{"compound": "a-In-Zn-O (cation ratio In:Zn = 1:3)", "system": "O atom (neighbours Zn at 1.95 Å (which has 4 O), Zn at 1.97 Å (4 O), Zn at 2.01 Å (4 O), In at 2.28 Å (5 O)), pristine, quenched model 5, 1 eV broadening, energies calibrated against the measured ZnO peak", "method": "r²SCAN with a full core hole", "remark": "such values missed their lab check; a learned potential made the glass", "onset of the O K-edge absorption (where the cross-section reaches 0.25 Mb) [eV]": 531.84, "centroid of the O K-edge absorption (over 528 to 548 eV) [eV]": 538.37, "peak energy of the O K-edge absorption (1st of 3 peaks) [eV]": 534.0, "peak energy of the O K-edge absorption (2nd of 3 peaks) [eV]": 536.4, "peak energy of the O K-edge absorption (3rd of 3 peaks) [eV]": 539.9}
{"compound": "reaction HCl* → Cl* + H* on Ni-terminated δ-Ni2Si(100) (axes b < a < c) precovered with 3.8 SiCl per nm²", "system": "A = 1.05 nm²", "method": "optB88-vdW//rev-vdW-DF2", "remark": "the same calculation in rev-vdW-DF2 missed its lab check on clean surfaces' barriers; the clean surface's value is doubtful", "energy of the transition state less that on the clean surface, both relative to the gas [eV]": -0.19}
{"compound": "gas-phase protolysis Ni(acac)2 + CH3CH(CH3)OH → Ni(CH3CH(CH3)O)(acac) + Hacac", "system": "Hacac: acetylacetone (enol), acac: acetylacetonate", "method": "collision-limit rate theory on PBE0-D3(BJ)//ωB97X-D3(BJ)", "remark": "the same calculation in ωB97M-V missed its lab check on rates; no saddle was found, and the real rate may be far lower; a ground state's spin is unsure", "log10 of an upper bound on the rate constant in cm³ molecule⁻¹ s⁻¹ (100 °C, high-pressure limit)": -22.6, "log10 of an upper bound on the rate constant in cm³ molecule⁻¹ s⁻¹ (200 °C, high-pressure limit)": -19.7, "log10 of an upper bound on the rate constant in cm³ molecule⁻¹ s⁻¹ (300 °C, high-pressure limit)": -17.8, "log10 of an upper bound on the rate constant in cm³ molecule⁻¹ s⁻¹ (400 °C, high-pressure limit)": -16.5}
{"compound": "HfF3 on the mixed hafnium/nitrogen-terminated HfN (100) surface", "method": "RPBE//rev-vdW-DF2", "remark": "the same calculation in rev-vdW-DF2 missed its lab check", "adsorption energy (negative if bound) [eV]": -2.61, "formation energy (against Hf(s), HF(g) and H2(g)) [eV]": -6.01}
{"compound": "α-cristobalite SiO2(101) with 4.9 single silanols per nm²", "system": "band of the N-N stretch of NH2 bonded to N and Ru (mixed with the wag of NH2 bonded to N and Ru; one mode per cell) at the reacting site after the step O-Ru(EtCp)* + N2H4 → O-Ru(NHNH2)* + EtCpH (earlier: Ru(EtCp)(dmpd) binds at O-H and loses dmpd as Hdmpd; dmpd = 2,4-dimethylpentadienyl), 1.6 nm² cell", "method": "GGA-PBEsol", "remark": "the product may have lower forms", "mean length of the stretching bonds [Å]": 1.421}
{"compound": "a-Ga-Zn-O (cation ratio Ga:Zn = 1:2)", "system": "O atom (bonded to 1 Ga and 3 Zn; 3.31 Å from the defect) at an O vacancy holding one H (charge -1; as H on metal; the missing O was bonded to 1 Ga and 3 Zn; nearest metals Zn at 1.3 Å, Ga at 1.7 Å, Zn at 2.0 Å, Zn at 2.1 Å and Zn at 3.2 Å)", "method": "r²SCAN", "remark": "not checked against measurements; a learned potential made the glass; it may ionize in a larger cell; metals trap two of the electrons, and in HSE06 such forms are almost never as stable as charge +1; without the cell's charged background, about 0.2 eV higher per unit of positive charge; with the core hole its sign may differ", "initial-state O 1s binding-energy shift (relative to its element's mean in the defect-free film) [eV]": -0.15, "initial-state O 1s binding-energy shift (relative to the same atom without the defect) [eV]": 0.11}
{"compound": "H interstitial near the o-Hf0.5Zr0.5O2(100)/a-SiO2 interface", "system": "within amorphous SiO2, 1.8 Å off interface 1, attached to 1 O in charge state q = +1, to 1 Si in charge state q = -1", "method": "HSE06", "remark": "one site in one model; a metastable level; the H stays a proton, with its electrons on the stack's own atoms; its depth differs with its charge; this method missed its lab check", "transition level above valence band of orthorhombic Hf0.5Zr0.5O2 (+1/0) [eV]": 5.51, "transition level below conduction band of orthorhombic Hf0.5Zr0.5O2 (+1/0) [eV]": 0.06, "transition level above valence band of amorphous SiO2 (+1/0) [eV]": 6.03, "transition level below conduction band of amorphous SiO2 (+1/0) [eV]": 1.44, "transition level above valence band of orthorhombic Hf0.5Zr0.5O2 (0/-1) [eV]": 2.67, "transition level below conduction band of orthorhombic Hf0.5Zr0.5O2 (0/-1) [eV]": 2.89}
{"compound": "the reaction SiH3OC(CH3)(CHC(CH3)(O))* → SiH2OC(CH3)(CHC(CH3)(O))* + H* on Ir(100)", "method": "harmonic transition-state theory on r²SCAN+rVV10//rev-vdW-DF2", "remark": "the same calculation in rev-vdW-DF2 missed its lab check on barriers; it probably has a faster way to split; the saddle is mainly another motion than the bond's breaking", "log10 of the backward rate constant in s⁻¹ (300 °C, per site at unit coverages)": -8.1, "log10 of the reaction probability per collision from the gas (300 °C)": 0.0}
{"compound": "Si3Ge (P-4m2) with O on 6.25% of the Ge sites (7.5×10²⁰ cm⁻³)", "system": "ordered alloy, periodic array of neutral dopants, at the undoped r2SCAN lattice, site symmetry mm2", "method": "r²SCAN", "remark": "not checked against measurements", "lattice strain along c if the cell were freed [%]": 0.900, "lattice strain perpendicular to c if the cell were freed [%]": -0.941, "linear lattice strain per dopant density [Å³]": -4.34, "calculated change in the band gap from the dopants' lattice strain alone [eV]": -0.115}
{"compound": "reaction Ru(C2H5)Cp(CO)2* + H* → RuCp(CO)2* + C2H6* on Ru(10-15) precovered with 11.8 H per nm²", "system": "A = 1.69 nm²", "method": "rev-vdW-DF2", "remark": "this method missed its lab check on clean surfaces' barriers", "activation barrier from the separately adsorbed reactants [eV]": 1.16}
{"compound": "gas-phase protolysis Nb((CH3)3CN)(N(CH3)2)3 + N2H4 → Nb((CH3)3CN)(N(CH3)2)2(NH2NH) + HN(CH3)2", "method": "ωB97X-D3(BJ)", "activation entropy at 298 K and 1 bar (from separated reactants, singlet path) [J/(mol K)]": -189.1, "zero-point contribution to the activation enthalpy (from separated reactants, singlet path) [kJ/mol]": -2.8}
{"compound": "Mo(acac)3* -> Mo(CH3C(O)CC(CH3)O)(acac)2* + H* on Mo(110), Zn precoverage 14.3 per nm²", "system": "1.75 nm² cell, acac: acetylacetonate", "method": "RPBE//rev-vdW-DF2", "remark": "the clean surface was searched harder than the layer; it binds differently on the clean surface", "energy of the transition state less that on the clean surface, both relative to the gas [eV]": 5.23}
{"compound": "gaseous W(CO)5(py)⁺", "system": "cation of: pentacarbonyl(pyridine)tungsten", "method": "ωB97M-V//ωB97X-D3(BJ)", "ground-state spin multiplicity": 2}
{"compound": "1T-HfS2", "space_group": "P-3m1", "system": "interstitial Pt", "method": "DD-RSH-CAM", "remark": "a lower state may be missing; a further charge may be stable; this method missed its lab check", "lowest stable charge [e]": 0.00}
{"compound": "amorphous SiOCN with 11% H (modelled as Si40O40N18C10H14)", "system": "reaction Si-O + CH3OH → Si-OCH3 + H-O of one molecule with one Si-O bond, at one 1.6 Å bond picked as typical, with the attacked Si bonded to 3 O and 1 C, and the leaving O to 2 Si at an angle of 120° to the bond", "method": "PBE0-D3(BJ) on r²SCAN+rVV10 geometries", "remark": "the same calculation in r2SCAN+rVV10 missed its lab check on reaction energies; the glass is a bond-switching model; other bonds change too; the attacked bond doesn't fully break", "reaction energy (from the free gas and the empty glass, negative if favourable) [eV]": 1.71}
{"compound": "hexagonal La2O3", "space_group": "P-3m1", "system": "Hf on La's site, charge +1, on the O site with 4 La at 2.37 to 2.45 Å, atom: O with 1 Hf at 2.17 Å and 4 La at 2.61 to 2.87 Å, 2.2 Å from the defect", "method": "r²SCAN", "Bader charge of O (ground state) [e]": -1.41, "change in the Bader charge of O (from the perfect crystal) [e]": 0.03}
{"compound": "gas-phase dissociation Zr(NMe2)4⁺ → Zr(NMe2)3 + NMe2⁺ (rearranged)", "method": "ωB97M-V//ωB97X-D3(BJ)", "remark": "not checked against measurements", "dissociation energy at 0 K [eV]": 2.75}
{"compound": "non-crystalline SiBCN with 8 atom % H (represented by Si28B24N54C8H10)", "system": "reaction B-N + HBr → B-Br + H-N of one molecule with one B-N bond, minimum over the sampled bonds of this type", "method": "r²SCAN on r²SCAN+rVV10 geometries", "remark": "the same calculation in r2SCAN+rVV10 missed its lab check on reaction energies; the glass is a bond-switching model; this glass's gap and easiest reactions may be those of defects; the attacked bond doesn't fully break", "reaction energy (from the free gas and the empty glass, negative if favourable) [eV]": -1.54}
{"compound": "ordered Ga0.5Al0.5Sb", "space_group": "P-4m2", "system": "Na_i center, atomically ordered alloy", "method": "DD-RSH-CAM", "remark": "a lower state may be missing; this method missed its lab check", "highest stable charge [e]": 1, "lowest stable charge [e]": 0.00}
{"compound": "NiF2(110) slab", "system": "reaction Ni(OCH3)* + F* + Si(CH3)3(OCH3)(g) → Ni(OCH3)2* + SiF(CH3)3(g) at a top Ni atom (originally bonded to 5 F), cell area 1.20 nm²", "method": "HSE06-D3(BJ)//r²SCAN+rVV10", "remark": "not checked against measurements", "reaction energy of the ligand's uptake [eV]": -0.29}
{"compound": "amorphous In-Ga-Zn oxide (In:Ga:Zn = 3:2:1)", "system": "O atom (bonded to 3 In at 2.06 to 2.26 Å), defect-free, quenched sample 8", "method": "LAK on r²SCAN geometries", "remark": "such values missed their lab check; a learned potential made the glass; the sign means little, as η is near 1", "quadrupole coupling C_Q of ¹⁷O [MHz]": -4.81}
{"compound": "amorphous indium gallium zinc oxide with an atomic ratio of In:Ga:Zn = 1:1:2", "system": "O atom (bonded to 3 In and 1 Zn; 2.68 Å from the defect) at interstitial H (charge -1; as a hydroxyl; nearest metals Zn at 2.4 Å, In at 2.6 Å, In at 2.7 Å, Ga at 2.9 Å and Zn at 2.9 Å)", "method": "r²SCAN", "remark": "not checked against measurements; a learned potential made the glass; it may ionize in a larger cell; metals trap two of the electrons, and in HSE06 such forms are almost never as stable as charge +1; includes a lasting rearrangement of the glass; without the cell's charged background, about 0.2 eV higher per unit of positive charge; with the core hole its sign may differ", "initial-state O 1s binding-energy shift (relative to its element's mean in the defect-free film) [eV]": -0.08, "initial-state O 1s binding-energy shift (relative to the same atom without the defect) [eV]": 0.20}
{"compound": "bare GaN(10-10)", "system": "ordered monolayer of the carboxylic acid C12H24O2 (R-COOH → RCOO* + H*, R = undecyl, H* on a surface anion), 4.06 molecules per nm², 2 per cell", "method": "rev-vdW-DF2", "remark": "this kind of calculation missed its lab check", "monolayer thickness (from the uncoated surface's top atom to the molecules', not counting H) [Å]": 12.8}
{"compound": "MgZnSe2", "space_group": "P-4m2", "system": "Pt on Mg's site, an ordered alloy", "method": "r²SCAN+rVV10 with HSE06 band edges", "lowest stable charge [e]": -2}
{"compound": "4H-SiC", "space_group": "P63mc", "system": "P on Si's site next to vanadium (V, which isn't a vacancy) on Si's site, 4H polytype, charge +1, spin 1/2, on the quasi-cubic site of Si and the quasi-cubic site of Si, about C1 symmetry, nucleus: P with 4 C at 1.78 to 1.82 Å, part of the defect, 3.12 Å from the atom with the most spin", "method": "r²SCAN on HSE06 geometries", "net spin on the atom (in its Voronoi cell) [electrons]": 0.013}
{"compound": "amorphous indium gallium zinc oxide with an atomic ratio of In:Ga:Zn = 2:1:1", "system": "Ga atom (bonded to 4 O; 3.46 Å from the defect) at an O vacancy (charge +2; the missing O was bonded to 3 In and 1 Zn; nearest metals In at 2.2 Å, In at 2.4 Å, In at 2.4 Å, Zn at 2.9 Å and Ga at 3.5 Å)", "method": "LAK on r²SCAN geometries", "remark": "such values missed their lab check; a learned potential made the glass; includes a lasting rearrangement of the glass", "quadrupole coupling C_Q of ⁷¹Ga [MHz]": 18.4}
{"compound": "Cu", "space_group": "Fm-3m", "system": "randomly placed Ir atoms on Cu sites, 12.0 per 100 lattice sites", "method": "GGA-PBEsol", "typical distance from Ir to the nearest Ir [Å]": 2.59, "typical distance from Ir to the nearest Cu [Å]": 2.54, "typical distance from Cu to the nearest Cu [Å]": 2.51}
{"compound": "a-HfO2 on a-InGaZnO4", "system": "Hf atom (bonded to 6 O at 2.03 to 2.19 Å; 3.4 Å from the defect's centre; 0.1 Å into the amorphous InGaZnO4 from the interface) at an O vacancy with added H (charge +3; 2.7 Å into the amorphous HfO2 from the interface) in a stack", "method": "HSE06 ΔSCF", "remark": "atoms' shifts narrowly missed their lab check; one small model of the interface; includes a wider rearrangement of the stack; atoms move off their sites; the passivant doesn't stay bonded at the defect; the frozen core made Hf's shifts 21% too large in test molecules; the band offset between the layers probably has the wrong sign", "core-level Hf 4f binding-energy shift (relative to the mean line inside the amorphous HfO2 without the defect) [eV]": 0.44}
{"compound": "Ru2Al3", "space_group": "I4/mmm", "system": "Li_Ru center", "method": "r²SCAN", "Bader charge of Li [e]": 0.82, "magnetic moment of Li [μB]": 0, "relaxation volume [Å³]": 2.4, "shortest Li-Al distance [Å]": 2.61, "shortest Li-Ru distance [Å]": 2.79}
{"compound": "substitutional N on an O site near the amorphous HfO2/amorphous InGa3Zn2O8 interface", "system": "1.5 Å into the amorphous InGa3Zn2O8 from interface 1, at a site bonded to 2 Ga + 1 Hf, Fermi level at the VBM of amorphous InGa3Zn2O8, against N2 molecules and O2 molecules", "method": "HSE06", "remark": "one site in one model; includes a wider rearrangement of the stack; not converged with the cell's size; an unsure charge correction; not checked against measurements", "formation energy (charge +2) [eV]": -1.06}
{"compound": "bare Al(111) surface", "system": "ordered monolayer of the sulfonic acid C10H5F17O3S (R-SO3H → RSO3* + ½ H2, R = 1H,1H,2H,2H-perfluorodecyl), molecular coverage 3.63 nm⁻², 1 per periodic cell", "method": "r²SCAN+rVV10 on rev-vdW-DF2 geometries", "remark": "this kind of calculation missed its lab check; such changes were mostly too negative; a thicker slab binds a little more weakly", "change in work function on coating [eV]": 0.69}
{"compound": "LiF(100) slab", "system": "ligand transfer F* + BF2Cl → Cl* + BF3, which hands Cl to a top Li atom (originally bonded to 5 F), cell area 1.18 nm²", "method": "r²SCAN+rVV10", "remark": "this method missed its lab check on barriers; a lower path may exist; the saddle may be that of another motion", "activation barrier (from the adsorbed state) [eV]": 1.81, "transition-state energy (relative to the separated reactants) [eV]": 0.80, "reverse barrier (from the adsorbed products) [eV]": 0.50}